Crystal	Symmetry	System	Method	Shortest Ni–Te separation, defect charge +1 [angstrom]	Shortest Ni–Mo separation, defect charge -1 [angstrom]
2H-molybdenum ditelluride	P63/mmc	Ni_{i} defect	HSE06 hybrid DFT	2.47	2.38